Simulation summary

crystal  symmetry  case  theory  remark  result
F occupying the oxygen site in amorphous 2:3:1 In-Ga-Zn oxide  -  where the host O had bonds of 1.87 Å to Ga and 2.12 and 2.14 Å to In, Fermi level at the bottom of the conduction band, with respect to 1/2 F2 and 1/2 O2  HSE06  a learned potential made the glass; not checked against measurements; one site in one model  energy required to form the defect in charge state +1 -1.10 eV
Rh(111) with adsorbed CF3CO  -  -  r2SCAN+rVV10//rev-vdW-DF2  the same calculation in rev-vdW-DF2 missed its lab check; the slab's lower magnetic state isn't used  reaction energy of formation from gaseous H2O, CH4, HF and H2 3.69 eV
F occupying the oxygen site in amorphous 5:1:6 In-Ga-Zn oxide  -  O site with original O–In bond lengths of 1.99, 2.19, 2.20 and 2.24 Å, E_F at the CBM, referenced to ½F2 and ½O2  HSE06 (relaxed in HSE06)  a learned potential made the glass; not checked against measurements; one site in one model  energy required to form the defect in charge state +1 -0.72 eV; energy required to form the defect in charge state -1 0.23 eV
a-In-Zn-O (In:Zn = 1:5) containing an Cl_i defect  -  at a site where it relaxes in charge state -1 to a chloride ion with Cl–Zn bond lengths of 2.38, 2.44 and 2.66 Å, Fermi level at the CBM, relative to ½Cl2  HSE06  a learned potential made the glass; not checked against measurements; one site in one model; includes a lasting rearrangement of the glass  energy required to form the defect in charge state -1 -0.49 eV
CHOH adsorbed on the Mo(110) surface precovered with 8.9 × 10^14 Cl atoms/cm²  -  slab cell with a surface area of 1.12 nm²  RPBE//rev-vdW-DF2  the same calculation in rev-vdW-DF2 missed its lab check on clean surfaces  formation energy referenced to gas-phase CH4, H2O and H2 3.34 eV
NH2 on the Co/Si-terminated (110) surface of CoSi2  -  -  optB88-vdW//rev-vdW-DF2  the same calculation in rev-vdW-DF2 missed its lab check  E_form using NH3 gas and H2 gas as references -1.06 eV
BHOC(CH3)(CHC(CH3)(O))/Cu(111)  -  -  RPBE//rev-vdW-DF2  the same calculation in rev-vdW-DF2 missed its lab check; some starts fell apart, so it may be short-lived  reaction energy of formation from gaseous BH3, H2O, CH4 and H2 6.35 eV
atomic H adsorbed on Si-terminated tetragonal MoSi2(112) precovered with 3.2 Cl per nm²  -  1.24 nm² cell  r2SCAN+rVV10//rev-vdW-DF2  the same calculation in rev-vdW-DF2 missed its lab check on clean surfaces  formation energy relative to H2(g) -0.29 eV; change in adsorbate binding energy from the clean surface (positive = weakened, negative = strengthened) 0.33 eV
adsorbed Al(CH3CH(CH2)CH3)I on Al3Ta(110) with Al termination  -  -  optB88-vdW//rev-vdW-DF2  the same calculation in rev-vdW-DF2 missed its lab check  formation energy relative to Al(s), CH4(g), HI(g) and H2(g) 0.13 eV
CHC adsorbed on Ru(0001) with a precoverage of 3.9 CN nm⁻²  -  slab cell with a surface area of 1.02 nm²  rev-vdW-DF2  this method missed its lab check on clean surfaces  E_form using CH4 gas and H2 gas as references 2.40 eV; change in adsorbate binding energy from the clean surface (positive = weakened, negative = strengthened) 0.56 eV
SiCl2N(CH3)2* on TiSi2(131) (C54 phase, Si/Ti termination, cell with a < b < c)  -  -  optB88-vdW//rev-vdW-DF2  the same calculation in rev-vdW-DF2 missed its lab check; some starts fell apart, so it may be short-lived  E_f vs. CH4(g), NH3(g), SiH4(g), HCl(g) and H2(g) -2.58 eV
AlH(CH3) surface species on an Al3Ti(110) slab with aluminum termination  -  -  r2SCAN+rVV10//rev-vdW-DF2  the same calculation in rev-vdW-DF2 missed its lab check  formation energy from bulk Al and gaseous CH4 -0.22 eV
CCHCH(O)CH2CC adsorbed on W(110)  -  -  r2SCAN+rVV10//rev-vdW-DF2  the same calculation in rev-vdW-DF2 missed its lab check  formation energy referenced to gas-phase CH4, H2O and H2 3.60 eV
[CH3][N]1[Si]2[N]([CH3])[C]12[CH3] adsorbed on Ir(111)  -  -  r2SCAN+rVV10//rev-vdW-DF2  the same calculation in rev-vdW-DF2 missed its lab check  reaction energy of formation from gaseous CH4, NH3, SiH4 and H2 1.34 eV
interstitial oxygen in low-density amorphous InGaZnO4 (4.75 g/cm³)  -  at a site where it rests at charge 0 as a peroxide ion, with O bonded to Ga at 1.84 Å, and O bonded to Zn at 1.90 Å, In at 2.18 Å, Fermi level at the conduction band minimum, against ½O2  HISS  a learned potential made the glass; not checked against measurements, and a related check on crystals missed; one site in one model  energy required to form the defect in charge state 0 0.55 eV; energy required to form the defect in charge state -2 -1.82 eV
orthorhombic nickel monosilicide  Pnma, #62  neutral silicon monovacancy (V_Si), rich conditions defined by equilibrium with the elemental solids or by vacancy formation energies falling to zero, other intermetallic or compound phases disregarded  RPBE on r2SCAN geometries  not checked against measurements  formation energy in the Ni-rich limit 0.56 eV; formation energy in the Si-rich limit 1.49 eV
CH2NH2 on the Al/Ir-terminated (110) surface of IrAl  -  -  rev-vdW-DF2  this method missed its lab check  formation energy referenced to gas-phase CH4, NH3 and H2 0.35 eV
V_O defect in the interface region of a-Al2O3 on a-InGaZn4O7  -  distance to interface 2 = 5.0 Å, in a-InGaZn4O7, neighbors 1 × Ga, 3 × In, 1 × Zn, E_F − E_VBM(a-InGaZn4O7) = 0, μ from the O2 molecule  r²SCAN  one site in one model; not checked against measurements  formation energy of the +1 charge state 2.00 eV; formation energy of the 0 charge state 3.39 eV
N-for-O substitution in amorphous In-Zn oxide with 5 In to every 1 Zn  -  on a fourfold O site with Zn (1.97, 2.01 Å) and In (2.16, 2.18 Å) neighbors in the pristine host, Fermi energy at the conduction band edge, with respect to ½N2 and ½O2  r²SCAN  a learned potential made the glass; not checked against measurements, and a related check on crystals missed; one site in one model  energy required to form the defect in charge state -1 4.60 eV
Cl-for-O substitution in amorphous In-Ga oxide with 2 In to every 1 Ga  -  on a fourfold O site with Ga (1.87, 1.89 Å) and In (2.41, 2.47 Å) neighbors in the pristine host, Fermi energy at the conduction band edge, with respect to ½Cl2 and ½O2  HSE06  a learned potential made the glass; not checked against measurements; one site in one model  energy required to form the defect in charge state +1 2.27 eV; energy required to form the defect in charge state -1 3.67 eV
Sc(CH3C(O)CHC(CH2)O)(acac)2 adsorbed on Al/Sc-terminated Al3Sc(111)  -  acac: acetylacetonate  optB88-vdW//rev-vdW-DF2  the same calculation in rev-vdW-DF2 missed its lab check  formation energy relative to Sc(s), CH4(g), H2O(g) and H2(g) 6.56 eV
a-Ga-Zn-O (Ga:Zn = 1:5) containing an O_i defect  -  at a site where it rests at charge 0 as a peroxide ion, with O bonded to Zn at 1.93 Å, Zn at 1.95 Å, and O bonded to Zn at 1.95 Å, Ga at 1.98 Å, Fermi level at the conduction band minimum, against ½O2  DD-PBE0  a learned potential made the glass; not checked against measurements, and a related check on crystals missed; one site in one model  energy required to form the defect in charge state 0 0.84 eV; energy required to form the defect in charge state -2 -2.14 eV
an interstitial O2 molecule in amorphous In-Ga-Zn oxide (In:Ga:Zn = 5:1:3)  -  at a site beside a void where it rests at charge 0 as a triplet O2 molecule, with O bonded to Zn at 2.47 Å, In at 2.64 Å, and O bonded to Zn at 2.40 Å, Fermi level at the conduction band minimum, against O2 gas  r²SCAN  a learned potential made the glass; not checked against measurements, and a related check on crystals missed; without dispersion; one site in one model; in a larger cell the conduction band may take its electrons  energy required to form the defect in charge state -2 0.34 eV
N-for-O substitution in amorphous In-Ga oxide with 1 In to every 5 Ga  -  on a threefold O site with Ga (1.85, 1.86 Å) and In (2.18 Å) neighbors in the defect-free host, Fermi energy at the conduction band edge, with respect to ½N2 and ½O2  HISS  a learned potential made the glass; not checked against measurements, and a related check on crystals missed; a single hole may be bound too weakly; one site in one model  energy required to form the defect in charge state 0 4.56 eV
adsorbed B atom on Ni(111)  -  -  rev-vdW-DF2  this method missed its lab check  E_form using BH3 gas and H2 gas as references -0.60 eV
Al(C2H5) surface species on a RuAl(100) slab with aluminum termination  -  -  optB88-vdW//rev-vdW-DF2  the same calculation in rev-vdW-DF2 missed its lab check  formation energy, ΔE_form, using solid Al, CH4 gas and H2 gas as references 1.65 eV
Al(iPr-amd)I adsorbed on Al/Co-terminated CoAl(110)  -  iPr-amd: N,N'-diisopropylacetamidinate  r2SCAN+rVV10//rev-vdW-DF2  the same calculation in rev-vdW-DF2 missed its lab check; a bond is so stretched that an adsorbate may be little more than its pieces; some starts fell apart, so it may be short-lived; the slab's lower magnetic state isn't used  formation energy referenced to solid Al and gas-phase CH4, NH3, HI and H2 2.03 eV
a-In-Zn-O (In:Zn = 1:3) containing an O_i defect  -  at a site where it rests at charge 0 as a peroxide ion, with O bonded to Zn at 1.98 Å, Zn at 2.04 Å, Zn at 2.42 Å, and O bonded to Zn at 1.98 Å, Zn at 2.04 Å, Fermi level at the conduction band minimum, against ½O2  r²SCAN  a learned potential made the glass; not checked against measurements, and a related check on crystals missed; one site in one model  energy required to form the defect in charge state 0 0.49 eV; energy required to form the defect in charge state -2 0.09 eV
SiI2CH2CHCH2 adsorbed on Si-terminated PtSi(011) (axes b < a < c)  -  -  optB88-vdW//rev-vdW-DF2  the same calculation in rev-vdW-DF2 missed its lab check  reaction energy of formation from gaseous CH4, SiH4, HI and H2 -1.07 eV
Cl-for-O substitution in amorphous Ga-Zn oxide with 1 Ga to every 2 Zn  -  O site, original bond lengths 1.85 Å (Ga) and 1.97, 2.02, 2.12 Å (Zn), Fermi energy at the CBM, relative to ½Cl2 and ½O2  HSE06 (relaxed in HSE06)  a learned potential made the glass; not checked against measurements; one site in one model  energy required to form the defect in charge state +1 2.03 eV
CH2CC adsorbed on Si-terminated IrSi(011) (axes b < a < c)  -  -  rev-vdW-DF2  this method missed its lab check  E_form using CH4 gas and H2 gas as references 4.46 eV
a-In-Ga-O (In:Ga = 3:1) containing an O_i defect  -  at a site where it rests at charge 0 as a peroxide ion, with O bonded to In at 2.11 Å, In at 2.13 Å, and O bonded to In at 2.12 Å, Ga at 2.14 Å, Fermi level at the conduction band minimum, against ½O2  HSE06 (relaxed in HSE06)  a learned potential made the glass; not checked against measurements, and a related check on crystals missed; one site in one model  energy required to form the defect in charge state -1 0.97 eV; energy required to form the defect in charge state -2 -0.23 eV